Simulation summary

[r2SCAN with HSE06 band edges] LaAlO3 (space group Cmcm), Mg on Al's site, site 4c at 0 0.41 0.25 (remark: further charges may be stable): number of unpaired electrons per defect of charge 0 = 1, number of unpaired electrons per defect of charge -1 = 0.00
[r2SCAN with HSE06 band edges] α-strontium metasilicate, point defect La_{Sr}, Wyckoff position 8f (0.09, 0.24, 0.5) (remark: further charges may be stable): number of unpaired electrons per defect of charge +1 = 0.00, number of unpaired electrons per defect of charge 0 = 1
[r2SCAN with HSE06 band edges] monoclinic zirconia, point defect Sc_{Zr}: number of unpaired electrons per defect of charge +2 = 1, number of unpaired electrons per defect of charge +1 = 0.00, number of unpaired electrons per defect of charge 0 = 1, number of unpaired electrons per defect of charge -1 = 0.00
[r2SCAN with HSE06 band edges] Be2SeS (space group I-42d), interstitial Se: number of unpaired electrons per defect of charge +2 = 0.00, number of unpaired electrons per defect of charge +1 = 1, number of unpaired electrons per defect of charge 0 = 0.00